low-density a-InGaZnO4 (ρ = 5.53 g/cm³), In atom (bonded to 6 O; to 5 O without the defect; 2.69 Å from the defect) at interstitial H (charge -1; as a hydroxyl; nearest metals In at 2.5 Å, In at 2.7 Å, Ga at 2.9 Å, In at 3.0 Å and Ga at 3.0 Å); DFT (r2SCAN) (remark: such values missed their lab check, which had only other elements; a learned potential made the glass; it may ionize in a larger cell; metals trap two of the electrons, and in HSE06 such forms are almost never as stable as charge +1); quadrupole coupling C_Q of ¹¹⁵In -313 MHz; field-gradient asymmetry η 0.10
AlCl3/a-SiO2 with 4.1 surface OH groups per nm², coverage 0.69 per nm², intact; r2SCAN+rVV10 (remark: this method missed its lab check; one small patch, and a learned potential made the glass; counts from the monomer, though the vapour can be largely dimers; the surface is metastable, as it has a lower form); adsorption energy (negative if bound) -1.85 eV
β-Si3N4(0001) surface with 6.0 NH2/nm² and 6.0 NH/nm², reaction N-H* + SiH2I2 → N-SiHI2* + H2 (first ligand exchange), 1.50 nm² cell; r2SCAN+rVV10; highest occupied level of the slab (after the step, with any gaseous product gone, relative to vacuum) -4.90 eV; lowest unoccupied level of the slab (after the step, with any gaseous product gone, relative to vacuum) -1.84 eV; change in the cell's outward dipole (after the step, with any gaseous product gone, from the surface before the step) -0.54 e Å
a-In-Zn-O (cation ratio In:Zn = 5:1), Zn atom (neighbours O at 1.93, 1.95 and 1.95 Å; H at 1.71 Å; nearest metal In at 2.92 Å; 1.71 Å from the defect) at an O vacancy holding one H (charge +1; as H on metal; the missing O was bonded to 1 In and 2 Zn; nearest metals In at 1.8 Å, Zn at 2.1 Å, Zn at 2.7 Å, In at 3.6 Å and In at 3.6 Å); r2SCAN ΔSCF (remark: not checked against measurements; a learned potential made the glass; without the cell's charged background, about 0.2 eV higher per unit of positive charge); core-level Zn 2p binding-energy shift (relative to its element's mean in the defect-free film) 0.47 eV
atomic Al adsorbed on Al-terminated θ-CuAl2(001); rev-vdW-DF2; net Bader charge on the adsorbate 0.09 e; work function change on adsorption (one adsorbate per 1.46 nm²) 0.14 eV; highest harmonic wavenumber of the adsorbate 203 cm-1
P42/nmc tetragonal Hf0.5Zr0.5O2, Mg on 3.12% of cation sites, compensating O vacancies on 1.56% of O sites, clamped to the polar phase's (001) plane at -2% biaxial strain, in its own lowest orientation, one quasi-random Zr16Hf15MgO63 cell; r2SCAN+rVV10 (remark: this method missed its lab check); energy relative to the polar Pca21 film 29.7 meV per formula unit
anatase polymorph of TiO2 with 1 O-site vacancy and substitution of 2 Ti by Y per 12 formula units, lowest arrangement found, stress-free, space group P1, the ideal anatase cell's axes a ≤ b; DFT-PBEsol (remark: not checked against measurements; includes local shifts around the defects); mean polar displacement of Ti along a 0.015 Å; mean polar displacement of Ti along b 0.016 Å; mean polar displacement of Ti along c 0.006 Å
RhI3 adsorbed on Si-terminated MnP-type RhSi(011) (axes b < a < c); optB88-vdW//rev-vdW-DF2 (remark: the same calculation in rev-vdW-DF2 missed its lab check on binding energies); harmonic free energy of adsorption at 10 Pa (200 °C) -3.59 eV; harmonic free energy of adsorption at 10 Pa (300 °C) -3.30 eV; harmonic free energy of adsorption at 10 Pa (400 °C) -3.01 eV
[ZrF2(H2O)6]²⁺(aq), dodecahedral, singlet; ωB97M-V/SMD//B3LYP-D4 with no outer waters; HOMO energy -12.771 eV; LUMO energy (may be a diffuse state) 0.321 eV; continuum solvation energy -1027.3 kJ/mol; dipole moment (about the center of mass) 18.54 D
AlHBr2/Mo(110) adsorption system; RPBE//rev-vdW-DF2 (remark: the same calculation in rev-vdW-DF2 missed its lab check on binding energies; some starts fell apart, so it may be short-lived); harmonic free energy of adsorption at 10 Pa (200 °C) -0.65 eV; harmonic free energy of adsorption at 10 Pa (300 °C) -0.39 eV; harmonic free energy of adsorption at 10 Pa (400 °C) -0.14 eV
AlMe2(OiPr) adsorbed on bare C54-TiSi2(001), coverage 0.64 per nm², intact; rev-vdW-DF2 (remark: the thin slab distorts; the surface is metastable, as it has a lower form; a bond of the surface opens); shortest bond from adsorbate O to surface Ti 2.09 Å
conversion of the ring species cyclo[C(CH2CH3)CH(O)CHCHCHCH]* to cyclo[C(CH2CH2)CH(O)CHCHCHCH]* with release of H* onto Ru(10-15); r2SCAN+rVV10//rev-vdW-DF2 (remark: not checked against measurements); reaction energy (each species adsorbed separately) -0.40 eV
In on Bi's site in free-standing monolayer BiOCl; rev-vdW-DF2 (remark: one charge is never the lowest in HSE06 (negative U); such values missed their lab check); transition level above valence band (0/-1) 2.68 eV; transition level below conduction band (0/-1) 0.07 eV; transition level relative to the vacuum level (0/-1) -4.98 eV; transition level above valence band (-1/-2) 2.41 eV; transition level below conduction band (-1/-2) 0.35 eV; transition level relative to the vacuum level (-1/-2) -5.25 eV
Si(100)-2×1 with the dangling bond of every dimer atom saturated by one H, etch step (*Si)2(*SiH)SiF + HF(g) + H2O(g) → (*Si)2SiF2 + *SiH2 + H2O(g) (HF breaking the Si-Si dimer bond, with H2O as the proton's relay; biaxially strained by +2%), 1.23 nm² cell; r2SCAN+rVV10 (remark: the saddle covers only part of the step); zero-point correction to the activation barrier (from the adsorbed state) -0.04 eV; zero-point correction to the transition-state energy (relative to the separated reactants) 0.12 eV
a-In-Ga-O (cation ratio In:Ga = 1:5), O atom (bonded to 4 Ga; 2.63 Å from the defect) at interstitial H (charge +1; as a hydroxyl; nearest metals Ga at 2.4 Å, Ga at 2.5 Å, In at 2.7 Å, Ga at 2.8 Å and Ga at 3.0 Å); LAK on r2SCAN geometries (remark: such values missed their lab check; a learned potential made the glass); quadrupole coupling C_Q of ¹⁷O -2.55 MHz
wurtzite BeO (P63mc), hydrogen interstitial (H_i), charge +1, no free-carrier scattering, 1e20 defects/cm³, averaged over directions; r2SCAN + T-matrix and Boltzmann transport (remark: this method missed its lab check on dopants that give free carriers; the defect's scattering is probably a little low; rough, as an atom is too loosely held to be harmonic); reduction of the lattice thermal conductivity at 300 K 53 %; added thermal resistivity at 300 K 3.2 m K/kW
bare amorphous Al2O3 surface, top Al atom (originally bonded to 3 O) carrying 3 CF3COO (the surface has 3 H on its O atoms), 1.11 nm² cell; r2SCAN+rVV10 (remark: crowded by its periodic images; one patch of a glass that a learned potential made); Bader charge of the Al atom 2.61 e; total Bader charge of the ligands -2.69 e; outward displacement of the Al atom 0.86 Å; length of the Al atom's shortest bond to the surface 1.86 Å; number of the Al atom's remaining bonds to the surface 3
clean (111) facet of Cu, reaction Ru(EtCp)2 → C14H17Ru* + H* (by C-H scission; Ru(EtCp)2 = bis(ethylcyclopentadienyl)ruthenium) at a full inhibitor layer of hexafluoroacetylacetone (enol) (bound by Hhfac → C5HO2F6* + ½ H2; 2.7 per nm²), 1.48 nm² cell, gas at 10 Pa; transition-state theory on rev-vdW-DF2//r2SCAN+rVV10 (remark: not checked against measurements; assumes that the H is carried off; the inhibitors move aside, over an unknown barrier; with estimated vibrations); log10 of the net rate per site in s⁻¹, ignoring competing reactions (150 °C) -13.3; log10 of the net rate per site in s⁻¹, ignoring competing reactions (250 °C) -10.8; log10 of the net rate per site in s⁻¹, ignoring competing reactions (350 °C) -9.2
a-In-Ga-O (cation ratio In:Ga = 1:1), O atom (bonded to 1 In and 2 Ga; 3.32 Å from the defect) at an O vacancy (charge +2; the missing O was bonded to 3 In; nearest metals In at 1.9 Å, In at 2.3 Å, In at 2.4 Å, In at 3.1 Å and Ga at 3.2 Å); LAK on r2SCAN geometries (remark: such values missed their lab check; a learned potential made the glass); quadrupole coupling C_Q of ¹⁷O 4.18 MHz
otherwise bare Al0.25Ga0.75N(10-10), reaction Mg(C5H5)2(g) + NH2* → NH(MgC5H5)* + C5H6(g) (exchange with a surface group; the two bonds swap partners) at a surface Ga atom, a neighbouring N bears H, 1.29 nm² cell; transition-state theory on rev-vdW-DF2//r2SCAN+rVV10 (remark: not checked against measurements; a higher saddle may lie on the way; crowded by its periodic images; one random arrangement of the alloy; the saddle covers only a later part of the step); log10 of the rate constant of crossing the barrier in s⁻¹ (from the start of the path, 700 °C) 5.7; log10 of the rate constant of crossing the barrier in s⁻¹ (from the start of the path, 900 °C) 7.0; log10 of the rate constant of crossing the barrier in s⁻¹ (from the start of the path, 1100 °C) 7.9
polar o-phase of ZrO2 (Pca2₁), (101) film at +2% biaxial strain; r2SCAN+rVV10 (remark: not checked against measurements); mean static permittivity (at fixed strain) 27.8; static permittivity normal to the film (at fixed strain) 25.4; mean optical permittivity 5.06; static permittivity along the long axis a (at fixed strain) 22.2; static permittivity along b (at fixed strain) 31.2; static permittivity along the polar axis c (at fixed strain) 29.9
the aqueous conversion of [MoF2(OH)3(H2O)]⁻ (distorted octahedral, triplet) to [MoOF2(OH)(H2O)]⁻ (trigonal bipyramidal, singlet), balanced by liquid water; PBE0-D3(BJ)/SMD//B3LYP-D4 with no outer waters (remark: not checked against measurements); standard Gibbs energy change at 25 °C 45.7 kJ/mol
surface reaction Ti(CH3C(CH2)CH3)Br3(ads) → TiBr3(ads) + CH3C(CH2)CH3(ads) on Al-terminated γ-TiAl(110); r2SCAN+rVV10//rev-vdW-DF2 (remark: this method puts whole depositions too far uphill; the energy of spin polarization is rev-vdW-DF2's; the slab's lower magnetic state isn't used); reaction energy (each species adsorbed separately) -0.08 eV
MoO2Cl2 on pristine rutile-type SnO2(110), coverage 0.78 per nm², intact; RPBE-D3//r2SCAN+rVV10 (remark: not checked against measurements; partly dissociated, with a bond stretched by over 18%; depends on the slab's thickness; at best metastable, as a reacted form is lower in r2SCAN+rVV10; a bond of the surface opens); adsorption energy (negative if bound) -1.45 eV
CCHCHCHC* on ScSi(010) (Sc/Si termination, cell with c < a < b); RPBE//rev-vdW-DF2 (remark: the same calculation in rev-vdW-DF2 missed its lab check); formation energy (against CH4(g) and H2(g)) 7.37 eV
amorphous mixed oxide of indium, gallium and zinc in the atomic proportions 4:2:3, Zn atom (bonded to 4 O; 2.60 Å from the defect) at an O vacancy (charge 0; the missing O was bonded to 2 In and 2 Zn; nearest metals In at 2.1 Å, Zn at 2.1 Å, Zn at 2.6 Å, In at 3.2 Å and In at 3.5 Å); HSE06 on r2SCAN geometries (remark: such values missed their lab check; a learned potential made the glass; it may ionize in a larger cell; includes a lasting rearrangement of the glass); quadrupole coupling C_Q of ⁶⁷Zn 30.4 MHz
Al vacancy on Al-terminated A15 Mo3Al(110), ideal cut, lowest-energy termination; DFT-PBEsol (remark: not checked against measurements; this ideal face wouldn't be stable in equilibrium); effective formation energy (against the bulk, stoichiometric crystal at 300 °C) 1.42 eV
gas-phase formation of Ta(SiCl3)F4 and HF from TaF5 and SiHCl3 by silylation; PW6B95-D3(BJ)//ωB97X-D3(BJ) (remark: not checked against measurements); reaction enthalpy at 298 K 171.1 kJ/mol
aqueous reaction of HF with SiF3–NH2 (a molecular model of silicon nitride) to cleave the Si–N linkage, 3 further explicit waters, etchant at 1 mol/L, associative path; DLPNO-CCSD(T)/CBS//B3LYP-D4 plus ωB97M-V/SMD solvation (remark: this method missed its lab check; in ωB97M-V/SMD it lies below a neighboring minimum, so is no barrier from that side); Gibbs energy of the second transition state relative to the separated reactants (H transfer, 25 °C) -6.5 kJ/mol
clean Cu2O(111) with adsorbed TaCl5, coverage 0.81 per nm², intact; ωB97M-V//r2SCAN+rVV10 (remark: not checked against measurements; distant slab atoms move, so it may depend on the cell's size; the surface is metastable, as it has a lower form); adsorption energy (negative if bound) -3.67 eV
the gas-phase dissociative electron attachment e⁻ + Ga(AsH3) → Ga⁻ + AsH3; r2SCAN-D4//ωB97X-D3(BJ) (remark: not checked against measurements; an atom's spin-orbit lowering may be too small); thermochemical threshold energy at 0 K -0.15 eV
reaction GeO(OH)(g) + e⁻ → GeO⁻(g) + OH(g); ωB97M-V//ωB97X-D3(BJ) (remark: not checked against measurements); thermochemical threshold energy at 0 K 1.41 eV